r²SCAN+rVV10 on rescaled PBEsol geometries gives the A step (close-packed, with a square microfacet) on the Ti-ended (111) surface of TiN (Fm-3m) (unreconstructed, one layer high, from the vicinal (335) surface with terraces 9.5 Å wide, second lowest-energy edge termination in PBEsol at midway chemical potentials, whose least coordinated atom is Ti with 3 neighbours, with 0.33 more N atoms per period than the crystal and its terraces would have) (remark: run without spin, though a magnetic state lies lower; such dipoles came out smaller than the few measured ones) a step dipole per period along the edge (positive values lower the work function) of 0.495 D.
GGA-PBEsol gives the [1-10] step on the (110) surface of Ir (Fm-3m, no. 225) (obtained from the unreconstructed stepped (3 3 -1) surface with single-layer steps and 5.8 Å terraces) (remark: rough, as it depends on the slab's thickness; such dipoles came out smaller than the few measured ones) a step dipole per period along the edge (positive values lower the work function) of -0.052 D.
RPBE on rescaled PBEsol geometries predicts that the [0-11] step (for a miscut toward (100)) on the (211) surface of W (Im-3m, no. 229) (obtained from the unreconstructed stepped (833) surface with single-layer steps and 10.0 Å terraces) (remark: such dipoles came out smaller than the few measured ones) has a step dipole per period along the edge (positive values lower the work function) of 0.213 D.